At the rev-vdW-DF2//r2SCAN+rVV10 level, the reaction Y(CH3)2* + F* + Al(CH3)3(g) → Y(CH3)3* + AlF(CH3)2(g) at the added Y atom (originally bonded to 6 F) on YF₃(010) + 1 YF₃ unit (1.66 nm² cell) (remark: not checked against measurements) shows a ΔE_rxn for the ligand-uptake step of 1.06 eV.
At the HSE06-D3(BJ)//r2SCAN+rVV10 level, the reaction CoCl2* + pyridine(g) → CoCl2(py)* (py = pyridine) at a top Co atom (originally bonded to 5 O) on clean CoO(100) surface (1.42 nm² cell) (remark: not checked against measurements) shows a ΔE_rxn for the ligand-uptake step of -1.11 eV.
At the rev-vdW-DF2//r2SCAN+rVV10 level, the reaction AlI* + F* + HI(g) → AlI2* + HF(g) at a top Al atom (originally bonded to 5 F) on α-AlF₃(112̄0) (1.39 nm² cell) (remark: not checked against measurements; a state may be metastable) shows a ΔE_rxn for the ligand-uptake step of 0.95 eV.
At the HSE06-D3(BJ)//r2SCAN+rVV10 level, the reaction Y(HCOO)2* + F* + HCOOH(g) → Y(HCOO)3* + HF(g) at a top Y atom (originally bonded to 3 O and 3 F) on fluorinated bixbyite Y₂O₃(111) with 3.1 F/nm² (1.94 nm² cell) (remark: not checked against measurements; a state may be metastable) shows a ΔE_rxn for the ligand-uptake step of 0.08 eV.
According to HSE06-D3(BJ)//r2SCAN+rVV10, the reaction Fe(OCH3)2* + CH3OH(g) → Fe(OCH3)3* + H* (on O) at a top Fe atom (originally bonded to 5 O) on α-Fe₂O₃ (011̄2), clean surface (1.35 nm² cell) (remark: not checked against measurements) has a ΔE_rxn for the ligand-uptake step of -1.49 eV.
According to r2SCAN+rVV10, the reaction Ga(NMe2)2* + F* + HNMe2(g) → Ga(NMe2)3* + HF(g) at a top Ga atom (originally bonded to 6 F) on sixfold-coordinated site on GaF₃(011̄2) (2.01 nm² cell) (remark: not checked against measurements; a state may be metastable) has a ΔE_rxn for the ligand-uptake step of 0.22 eV.
At the rev-vdW-DF2//r2SCAN+rVV10 level, the reaction Mn(CF3COO)* + Cl* + CF3COOH(g) → Mn(CF3COO)2* + HCl(g) at a top Mn atom (originally bonded to 5 Cl) on MnCl2(10-14) (1.58 nm² cell) (remark: not checked against measurements) shows a ΔE_rxn for the ligand-uptake step of 0.19 eV.
According to RPBE//r2SCAN+rVV10, the reaction Ti* + F* + HCOOH(g) → Ti(HCOO)* + HF(g) at a top Ti atom (originally bonded to 4 O and 2 F) on fluorinated anatase TiO₂ (101) slab with 10.3 F atoms per square nanometre (1.16 nm² cell) (remark: not checked against measurements) has a ΔE_rxn for the ligand-uptake step of 0.88 eV.
At the rev-vdW-DF2//r2SCAN+rVV10 level, the reaction Zn(acac)* + F* + Sn(acac)2(g) → Zn(acac)2* + SnF(acac)(g) at a top Zn atom (originally bonded to 5 F) on ZnF₂(101) (1.32 nm² cell) (remark: not checked against measurements; a state may be metastable) shows a ΔE_rxn for the ligand-uptake step of -0.35 eV.
According to RPBE//r2SCAN+rVV10, the reaction Si* + F* + Hacnac(g) → Si(acnac)* + HF(g) (acnac = 4-iminopent-2-en-2-olate) at a top Si atom (originally bonded to 3 N and 1 F) on β-Si3N4(0001) with 6.0 F and 6.0 NH per nm² (1.50 nm² cell) (remark: not checked against measurements) has a ΔE_rxn for the ligand-uptake step of 1.66 eV.
At the RPBE//r2SCAN+rVV10 level, the reaction Cu* + Cl* + H2O(g) → Cu(OH)* + HCl(g) at a top Cu atom (originally bonded to 4 Cl) on CuCl₂(001) (1.67 nm² cell) (remark: not checked against measurements; a lower magnetic state may exist; its electronic state is in doubt) shows a ΔE_rxn for the ligand-uptake step of 0.34 eV.
At the HSE06-D3(BJ)//r2SCAN+rVV10 level, the reaction Ga* + Cl* + NH3(g) → Ga(NH2)* + HCl(g) at a top Ga atom (originally bonded to 3 N and 2 Cl) on GaN(0001) with 75 % Cl coverage relative to top-layer Ga (1.05 nm² cell) (remark: not checked against measurements; the polar slab has an unscreened field) shows a ΔE_rxn for the ligand-uptake step of 0.19 eV.